Simulation summary

Ta8Pt (I4/mmm), (100) surface, 19.2 Å film by HSE12s (remark: doubtful: it includes the strain energy of another functional's geometry) -> surface energy 3.43 J/m2